Computed values

r2SCAN+D3(BJ) gives AlBAs2 (space group #160) (under 20 GPa pressure) a volume per atom of 15.4 Å^3/atom.